Computed values

short-circuited W(110)/Hf0.5Zr0.5O2(001)/W(110) capacitor with a polar Pca2_1 film, 8 cation planes thick, ordered alloy, bcc W strained to fit the film, abrupt single-domain model, polarization counted from cubic fluorite, with 1/2 O added and 1/2 H added for each outermost cation at its top interface by RPBE on r2SCAN+rVV10 geometries (remark: not checked against measurements) => change in mean electron barrier of both interfaces on polarization reversal (Pup − P_down) -0.16 eV, Eup − E_down per unit area 0.11 J/m^2